First-principles data

strontium nitride bromide (space group R3m, #160) by PBEsol => single-crystal elastic constant C33 100.0 GPa, single-crystal elastic constant C44 22.18 GPa, polycrystalline Poisson's ratio ν (Hill average) 0.263, longitudinal sound speed in the polycrystalline material 4.274 km s⁻¹, isotropic aggregate V_S 2.423 km s⁻¹, θ_D^el 278.8 K
Ba5Sb3P (space group Cmc21, #36) by r2SCAN (remark: doubtful) => electron effective mass 0.93 m_e
KTlSi (space group P-6m2, #187) by PBEsol => formation energy from the elements 0.1 eV atom⁻¹
MgS2 (space group Pa-3), +2% biaxial strain in the (001) plane, other dimensions held by r²SCAN+D3(BJ) => computed minimum direct band gap 2.968 eV
rock-salt titanium nitride (space group Fm-3m, #225) by PBEsol+DMFT => highest long-lived on-site d-electron moment in the paramagnetic (PM) phase 0.097 μ_B, largest instantaneous d-electron local moment 1.426 μ_B, quasiparticle mass renormalisation 1.184
BaMgAg (space group P-6m2) by PET-OMAD-S (machine-learned potential) (remark: without LO-TO splitting) => highest phonon wavenumber at q = 0 (without LO–TO splitting) 204 1/cm
Sc2Pt4ZnCd (space group Cmmm, #65) by HSE06 => computed energy gap 0.0 eV
La3ZnAl3Si2 (space group P-62m) by HSE06 (remark: doubtful: it includes the strain energy of another functional's geometry) => formation energy from the elements -0.6 eV atom⁻¹